DFT results

EAM (force field) predicts that Pt$_2$Pd$_5$ (C2/m) has a polycrystalline shear modulus in the Voigt-Reuss-Hill approximation of 61.58 GPa, a Hill Young's modulus E$_H$ of 170.3 GPa, a VRH Poisson's ratio of 0.383, a v$_L$ (polycrystal) of 4.659 km/s, a speed of sound (shear waves, polycrystal) of 2.030 km/s and a Debye temperature derived from elastic moduli of 279.0 K.

PET-OMat-S+D3(BJ) (machine-learned potential) predicts that Ti$_4$Au$_4$Al$_3$Tl (P$\bar{4}$3m) has a polycrystalline shear modulus in the Voigt-Reuss-Hill approximation of 53.02 GPa, a Hill Young's modulus E$_H$ of 138.9 GPa, a max. Γ phonon freq. (computed cell) of 329.6 cm⁻¹, a mixing enthalpy with respect to F$\bar{4}$3m TiAuAl and F$\bar{4}$3m TiAuTl of -0.347 meV/atom, a VRH Poisson's ratio of 0.310 and a v$_L$ (polycrystal) of 4.563 km/s.

SevenNet-0 (machine-learned potential) predicts that BeHg$_4$S$_5$ (I$\bar{4}$) has a polycrystalline shear modulus in the Voigt-Reuss-Hill approximation of 18.10 GPa, a Hill Young's modulus E$_H$ of 48.67 GPa, an elastic stiffness coefficient c$_{11}$ of 69.82 GPa, an elastic stiffness coefficient c$_{12}$ of 39.12 GPa, an elastic stiffness coefficient c$_{13}$ of 45.21 GPa and an elastic stiffness coefficient c$_{33}$ of 70.15 GPa.

PET-OMat-S (machine-learned potential) predicts that BaCuCrAs2 (I-4m2) has a polycrystalline shear modulus in the Voigt-Reuss-Hill approximation of 29.21 GPa, a Hill Young's modulus E$_H$ of 74.15 GPa, an elastic stiffness coefficient c$_{11}$ of 104.1 GPa, an elastic stiffness coefficient c$_{12}$ of 17.27 GPa, an elastic stiffness coefficient c$_{13}$ of 39.81 GPa and an elastic stiffness coefficient c$_{33}$ of 80.24 GPa.

MACE-MPA-0 (machine-learned potential) gives La$_2$PtAl (R3m) a polycrystalline shear modulus in the Voigt-Reuss-Hill approximation of 22.35 GPa, a Hill Young's modulus E$_H$ of 58.43 GPa, an elastic stiffness coefficient c$_{11}$ of 103.0 GPa, an elastic stiffness coefficient c$_{12}$ of 49.74 GPa, an elastic stiffness coefficient c$_{13}$ of 35.04 GPa and an elastic stiffness coefficient c$_{33}$ of 49.92 GPa.

PET-OMat-S (machine-learned potential) gives Sc$_3$HfCu$_2$ (P4/mmm) a polycrystalline shear modulus in the Voigt-Reuss-Hill approximation of 38.10 GPa, a Hill Young's modulus E$_H$ of 99.00 GPa, an elastic stiffness coefficient c$_{11}$ of 123.4 GPa, an elastic stiffness coefficient c$_{12}$ of 59.45 GPa, an elastic stiffness coefficient c$_{13}$ of 65.86 GPa and an elastic stiffness coefficient c$_{33}$ of 111.0 GPa.

EAM (force field) gives CuAu$_3$Ag$_6$ (C2) a polycrystalline shear modulus in the Voigt-Reuss-Hill approximation of 36.06 GPa, a Hill Young's modulus E$_H$ of 98.78 GPa, a max. Γ phonon freq. (computed cell) of 182.2 cm⁻¹, a mixing enthalpy with respect to Immm Au$_2$Ag$_3$ and Immm Cu$_2$Ag$_3$ of -11.07 meV/atom, a VRH Poisson's ratio of 0.369 and a v$_L$ (polycrystal) of 3.637 km/s.

PET-OMAD-S (machine-learned potential) predicts that LiCu$_3$Cl$_4$ (I$\bar{4}$2m) has a polycrystalline shear modulus in the Voigt-Reuss-Hill approximation of 9.34 GPa, a Hill Young's modulus E$_H$ of 26.28 GPa, an elastic stiffness coefficient c$_{11}$ of 53.99 GPa, an elastic stiffness coefficient c$_{12}$ of 43.67 GPa, an elastic stiffness coefficient c$_{13}$ of 43.88 GPa and an elastic stiffness coefficient c$_{33}$ of 54.46 GPa.